DFT results

Task: estimate the r²SCAN ΔSCF on r²SCAN+rVV10 geometries result for a surface Hf atom (bonded to 4 F and O, and to O and C of the adsorbate; 0.2 Å below the adsorbate-free surface's top heavy atom) beside intact adsorbed AlMe2(OiPr) on fluorinated monoclinic HfO2(-111), with 18.3 F per nm² (coverage 0.76 per nm²) (remark: its lab check passed, but had no case like this; the surface is metastable, as it has a lower form; its calibration, in a metal, may not carry over; a bond of the surface opens; less sure, as electrons probably drifted into a level that the hole pulls down; less sure for a transition metal in a compound).
Answer: EB(Hf 4f7/2) (adsorbate-free surface E_vac = 0, calibrated to one experimental line) 24.99 eV